First-principles data

At the HISS level, the (001) surface plane of Ca3N3V (space group #63) (12.5 Å thick) shows a calculated bandgap of 1.28 eV.

According to DFT-LDA, substitutional Au (Au_Fe) in fcc Fe (1/27 substitution) has a DOS within ~0.4 eV of E_F of 1.617 states/eV per atom, a degree of spin polarisation around E_F of -27.88 %, a total spin magnetic moment of the cell of 65.62 μB and a largest local magnetic moment (spin contribution) of 2.502 μB.

According to MS0, the (100) surface plane of Ga2Mg4Sr (space group #65) (11.3 Å thick) has a DOS within ~0.2 eV of E_F of 0.546 states/eV per atom.

According to HSE, a neutral Fe antisite on the Cr site (Fe_Cr) in CCrFe2Sn (space group #123) (30-atom supercell, elemental reference states) (remark: doubtful: it includes the strain energy of another functional's geometry) has a formation energy E_f of 0.22 eV.

At the HSE level, a neutral vacancy on the Mn sublattice (V_Mn) in I5K2Mn (space group #107) (32-atom simulation cell) shows a calculated largest gap near E_F of 1.551 eV, a total spin magnetic moment of the cell of 13 μB and a largest local magnetic moment (spin contribution) of 4.420 μB.

At the r2SCAN+rVV10 level, a neutral vacancy on the Pt sublattice (V_Pt) (next to 7 Al and 1 Ni) in Al7CuNiPt3 (space group #38) (24-atom simulation cell) shows a DOS within ~0.4 eV of E_F of 0.380 states/eV per atom.

At the r²SCAN level, neutral H at an interstitial site (H_i) in AgAl5 (space group #123) (24-atom simulation cell) shows a greatest distance moved by any host atom of 0.117 Å.

At the HSE level, the (100) surface plane of CsS2SeTi (space group #2) (10.8 Å thick) shows a calculated bandgap of 1.95 eV.

At the SCAN+rVV10 level, the (010) surface plane of Cu2Ti (space group #63) (4.5 Å thick) shows an E_vac − E_F of 4.70 eV.

According to rVV10, a neutral Ta-on-Sn antisite in TaSn2S4Se2 (space group C2/m) (27-atom cell, from the pure elements) has a formation energy E_f of -1.71 eV.

According to WC, a film with its surfaces parallel to the (001) planes of RuSn2Y (approximately 11 Å thick, indexed in the unit cell of the ordered structure) has an E_vac − E_F of 3.88 eV.

According to SevenNet-l3i5+D3(BJ) (machine-learned potential), neutral H at an interstitial site (H_i) in O6RhRuSr2 (space group #148) (30-atom supercell, elemental reference states) has a formation energy E_f of -0.25 eV.

According to GGA-PBEsol, a neutral Ti antisite on the Hf site (Ti_Hf) in HfSi4Ti (space group #22) (36-atom simulation cell) has a DOS within ~0.4 eV of E_F of 0.355 states/eV per atom.

At the optPBE-vdW level, the (110) surface plane of Br4HgPb2 (space group #12) (12.7 Å thick) shows an EA of 4.07 eV.

According to r2SCAN+D3(BJ), the (101) surface of YbPb (space group P4/mmm) (8.3 Å film) (remark: doubtful: it includes the strain energy of another functional's geometry) has a surface energy γ of 0.80 J m⁻².

According to HSE, Cu substituting for Ge in In2Ge2O7 (space group Fd-3m) (1 in 8) has a calculated gap between the highest occupied and lowest unoccupied levels of 1.339 eV, a total spin magnetic moment of the cell of 1 μB and a largest local magnetic moment (spin contribution) of 0.516 μB.

According to r²SCAN, Co2Si2Zr (space group #139) has a unit-cell parameter a of 3.718 Å and a c-axis lattice parameter of 9.608 Å.

According to HSE12, the (110) surface plane of PoSn (space group #216) (12.7 Å thick) (remark: doubtful: this k-mesh is coarse for a metal) has an IP of 4.85 eV.

According to HSE06+D3(BJ), a 2D sheet of MnRuSe2 (space group #115) (number of layers: 1) (remark: doubtful: this k-mesh is coarse for a metal) has an E_vac − E_F of 4.66 eV.

According to GGA-PBEsol, Ag8CeIn4Y3 (space group #221) has a total magnetic moment per atom of 0.04 μB per atom.

At the HSE03+SOC level, the (010) surface of SrPtZn (space group Pnma) (4.4 Å film) (remark: doubtful: it includes the strain energy of another functional's geometry) shows a surface energy γ of 0.64 J m⁻².

According to GGA-PBEsol, the (100) surface plane of HgNaPS4 (space group #82) (15.9 Å thick) (remark: doubtful: the cells may differ in a second way, such as a distortion that only some of them made, so their differences needn't come from the stated change) has an IP of 5.54 eV.

At the PET-OMat-S (machine-learned potential) level, CuNi3 (space group #44) shows a ΔE_f of 0.04 eV atom⁻¹.

At the DFT-LDA level, Hf2Se3Te (space group P3m1) shows a DOS within ~0.4 eV of E_F of 0.213 states/eV per atom.

According to GGA-PBEsol, SSe4Sr5 (space group #139) has a C13 of 15.41 GPa, a C33 of 109.6 GPa, a C44 of 22.23 GPa, a polycrystalline Poisson's ratio ν (Hill average) of 0.234, a v_L (polycrystal) of 4.404 km/s and a polycrystalline transverse sound velocity of 2.594 km/s.

At the HSE level, Cl6Cs2Mn (space group #225) shows a total magnetic moment per atom of 0.33 μB per atom.

At the DFT-LDA level, TaNbAu (space group Ima2) shows a calculated bandgap of 0.00 eV.

According to GGA-PBEsol, GeIn4S2SiTe4 (space group #38) has a DOS within ~0.4 eV of E_F of 0.398 states/eV per atom.

At the LAK level, the (110) surface plane of BInN2 (space group #122) (9.5 Å thick) (remark: doubtful: it includes the strain energy of another functional's geometry) shows a surface energy γ of 1.00 J m⁻².

According to GGA-PBEsol, As2Ga3InSb2 (space group #8) has a ΔE_f of -0.14 eV atom⁻¹.

At the SG4 level, a (110) film of TiNbVIr (about 13 Å thick) shows a DOS within ~0.2 eV of E_F of 0.860 states/eV per atom.

According to optB86b-vdW, Si replacing Sb (Si_Sb) (site 2 of 2) in CaSb (space group #189) (1/18 substitution) (remark: doubtful: it includes the strain energy of another functional's geometry) has a substitutional energy of 1.52 eV.